Computed values

[r2SCAN+rVV10 with HSE06 band edges] Hf3ZrS8 in R-3m, No. 166, Nb atom occupying a Zr lattice site (remark: further charges may be stable): number of unpaired electrons (q = +1) = 0.00, number of unpaired electrons (q = 0) = 1, number of unpaired electrons (q = -1) = 2
[r²SCAN] (10-11)-oriented Zr3C2N surface in P-3m1, No. 164, terminated by a half-occupied layer of N over Zr: vertical relaxation of surface nitrogen (negative towards the centre of the slab) = -0.23 Å
[r2SCAN+rVV10] KC6HO4Cl2·2H2O in P21/c, (011) surface, ending in H (out of CHO) over O (out of CHO), H2Cl (out of C2H2OCl), H, half a plane of O, C2O (out of C2H2OCl), HO, CH (out of CHO), C, 2 O, HO, C2HCl, CO (out of CHO) and KO: vertical relaxation of surface hydrogen (negative towards the centre of the slab) = -1.27 Å
[r2SCAN with HSE06 band edges] wurtzstannite copper zinc silicon selenide, Si antisite on the Zn site (remark: further charges may be stable): ZPL energy for electron capture by the +1 charge state = 0.95 eV, Franck–Condon shift for electron capture at charge +1 = 0.29 eV, emission peak energy for radiative electron capture in charge state +1 = 0.66 eV, emission bandwidth at 300 K for electron capture by a center of charge +1 = 0.30 eV
[HSE] Ba3CaRu2O9 in P-3m1, (01-11) surface, ending in Ba2O (out of Ba3O) over O, from the bulk band edges: ionisation energy = 4.0 eV
[r2SCAN with HSE06 band edges] Sr2(NO3)(OH)3 in P-62m, interstitial Sr, in equilibrium with the phases into which the crystal would decompose (remark: further charges may be stable): formation energy (EF = Eg/2) = 3.23 eV
[r2SCAN with HSE06 band edges] AgZn2AlS4 in I-42m, No. 121, N atom occupying a S lattice site (remark: further charges may be stable): emission bandwidth at 300 K for electron capture by a center of charge 0 = 0.33 eV
[r2SCAN+rVV10] SrCaIrSi in R3m, No. 160: single-layer thickness (outermost atoms, center to center) = 3.87 Å, strain ε of the layer when freed from the bulk = 1.8 %, interlayer spacing in the crystal = 8.00 Å, d_min (interlayer, atom to atom) = 4.52 Å
[r²SCAN] FeNiPt2 in P4/mmm, No. 123, one iron and one nickel atom with their lattice sites swapped, charge: 0: formation energy of a close antisite pair = 0.45 eV
[PBE0] alpha-Al2O3 in R-3c, C on Al's site next to Ti on Al's site (remark: C_Al–Ti_Al(-3) has rearranged away from the named sites; C_Al–Ti_Al(-4) has rearranged away from the named sites; the host may rearrange around C_Al–Ti_Al(-4)): (3-/4-) CTL above the VBM = 6.84 eV
[r²SCAN] (100)-oriented orthorhombic palladium monosilicide surface, terminated by Si over 2 Pd: surface formation energy = 1.6 J/m2
[DD-RSH-CAM] Cs2NaErCl6 in Fm-3m, No. 225, Na vacancy defect (remark: further charges may be stable; 4f levels left out): (1+/1-) CTL above the VBM = 2.30 eV, (1+/1-) CTL below the CBM = 6.58 eV
[r²SCAN] GdxEr1−xPdSi (x = 0.5) in Pmmn, No. 59, random substitutional alloy: formation enthalpy = -1.0 eV/atom
[HSE] (010)-oriented CrThS3 surface in Pnma, No. 62, terminated by a half-occupied layer of Cr over S, from the bulk band edges: ionisation energy = 6.0 eV
[r2SCAN with HSE06 band edges] Cu2CdSiTeSe3 in Cm, N on Te's site: (0/1-) CTL above the VBM = 0.06 eV, (0/1-) CTL below the CBM = 1.32 eV
[r2SCAN with HSE06 band edges] o-diphosphorus pentoxide, F atom occupying an O lattice site, 16b position, fractional coordinates 0.08, 0.31, 0.02, optimal growth conditions for forming the defect: defect formation energy ΔHD,q (q = +1, EF = EV) = -2.95 eV, defect formation energy ΔHD,q (q = 0, EF = EV) = 1.81 eV, defect formation energy ΔHD,q (q = -1, EF = EV) = 6.03 eV